Simulation summary

- ordered GaTe0.5Se0.5 in #69, +0.5% (001) biaxial strain: GGA-PBE elastic strain energy 0.191 meV per atom, average in-plane stress (tensile positive) 0.332 GPa
- As2Ga3P in #156, shear strain of +2.25% between the [0001] and [1-100] directions: CHGNet 0.3.0 (machine-learned potential) elastic strain energy 0.172 meV per atom, shearing stress 0.133 GPa
- ordered Zr0.5Ti0.5O2 in #65, shear strain of +3% between the [100] and [010] directions: rigid-ion Morse (force field) elastic strain energy 2.154 meV per atom, shearing stress 1.982 GPa
- SnTe4Zr, ultrathin sheet, biaxial strain ε∥ = -0.8%: PET-OMat-S (machine-learned potential) elastic strain energy 0.903 meV per atom, average in-plane stress (tensile positive) -0.379 N/m
- Pb2SeSnTe2 in #44, +1.6% biaxial strain parallel to (010), zero out-of-plane strain: r²SCAN elastic strain energy 3.999 meV per atom, average in-plane stress (tensile positive) 1.194 GPa
- ordered WSe1.5Te0.5, ultrathin sheet, biaxial strain ε∥ = -1%: GGA-PBE elastic strain energy 2.946 meV per atom, average in-plane stress (tensile positive) -1.362 N/m
- As2CoMnV2 in #160, -4.5% biaxial strain parallel to (11-20), zero out-of-plane strain: PBE+U elastic strain energy 83.61 meV per atom, average in-plane stress (tensile positive) -23.44 GPa
- B1 lead(II) telluride, uniaxially strained by +1% along [001]: GFN1-xTB (tight binding) elastic strain energy 2.937 meV per atom, axial stress under uniaxial loading (tensile positive) 3.037 GPa
- Cd2SeTe in P-4m2, -2.4% biaxial strain in the (001) plane: PBE+D3(BJ) elastic strain energy 4.563 meV per atom, average in-plane stress (tensile positive) -0.988 GPa
- HfSeTe, ultrathin sheet, biaxial strain ε∥ = +3%: RPBE elastic strain energy 14.20 meV per atom, average in-plane stress (tensile positive) 1.722 N/m
- PtS4Ta, ultrathin sheet, biaxial strain ε∥ = +1.5%: PET-MAD-S 1.6 (machine-learned potential) elastic strain energy 3.887 meV per atom, average in-plane stress (tensile positive) 1.141 N/m
- ordered CoGe0.4Si0.6 in #123, +2.25% (001) biaxial strain: SevenNet-0 (machine-learned potential) elastic strain energy 7.966 meV per atom, average in-plane stress (tensile positive) 5.074 GPa
- tungstic oxide (WO3) in #63, shear strain of +3% between the [001] and [100] directions: r²SCAN elastic strain energy 2.736 meV per atom, shearing stress 2.082 GPa
- BiNbTe4 in Imma, +0.5% biaxial strain in the (010) plane: r²SCAN elastic strain energy 0.211 meV per atom, average in-plane stress (tensile positive) 0.219 GPa
- CsCl-type RuSi in Pm-3m, -1% biaxial strain in the (001) plane: GGA-PBE elastic strain energy 4.426 meV per atom, average in-plane stress (tensile positive) -5.705 GPa
- Ruddlesden-Popper HfO4Sr2, -1.6% (100) biaxial strain: MACE-MPA-0 (machine-learned potential) elastic strain energy 7.294 meV per atom, average in-plane stress (tensile positive) -4.856 GPa